When MnNiF4 (Cmmm) is calculated with DFT-PBE, the largest single-site spin moment (m_max) is 4.472 μB.

When trigonal Cr2LiIO6 (P-31m, no. 162) is calculated with DFT (r2SCAN), the largest single-site spin moment (m_max) is 2.770 μB.

When cubic FeAl3La4O12 (Im-3m, no. 229) is calculated with DFT (LDA), the largest single-site spin moment (m_max) is 4.058 μB.

We ran PBE0 on monoclinic CoMn4Li7O12 (C2, no. 5) ((001) in-plane biaxial strain of +2%, no out-of-plane cell relaxation) (remark: not the ground state) and found that its largest single-site spin moment (m_max) is 3.721 μB.

We ran DFT-PBE on Fe12Ni11C6 (Fm-3m) and found that its largest single-site spin moment (m_max) is 1.990 μB.

We ran PBE+U on tetragonal ReV2O6 (P4_2/mnm, no. 136) and found that its largest single-site spin moment (m_max) is 1.930 μB.

When orthorhombic RuPbO3 (Imma, no. 74) is calculated with HSEsol, the largest single-site spin moment (m_max) is 1.122 μB.

When Mn4Ti2O9F2 (C2/m) is calculated with DFT (r2SCAN), the largest single-site spin moment (m_max) is 3.830 μB.

We ran revTPSS on cubic WCoPb2S6 (Fm-3m, no. 225) (at p = 8 GPa) and found that its largest single-site spin moment (m_max) is 0.864 μB.

When orthorhombic Ti2VHfO8 (Cmmm, no. 65) (ε_[100] = +0.8%, uniaxial) is calculated with vdW-DF-C09, the largest single-site spin moment (m_max) is 0.828 μB.

We ran PBE+U on monoclinic CoCd2GeO5 (P2_1, no. 4) and found that its largest single-site spin moment (m_max) is 2.720 μB.

We ran DFT (r2SCAN) on NaRuO2 (R-3m) and found that its largest single-site spin moment (m_max) is 0.871 μB.